DFT results

α-quartz SiO₂, Os substituting for Si, charge +2, spin 1, about C2 symmetry, nucleus: Os with 4 O at 1.77 to 1.78 Å, part of the defect and with the most spin
functional: HSE06 hybrid DFT
remark: transition-metal guests' couplings missed their lab check; the ground state is unsure; much of the isotropic part may be the PAW potential's error; the PAW potential made test molecules' isotropic parts too large; the orbital term is left out, and may be large; the isotropic part lacks core polarization; in a test radical the isotropic part was over 25% off the all-electron value
osmium-189 hyperfine tensor eigenvalue closest to zero: -298 MHz
principal ¹⁸⁹Os hyperfine coupling constant (second largest in magnitude): -313 MHz
strongest principal component of the osmium-189 hyperfine interaction: -338 MHz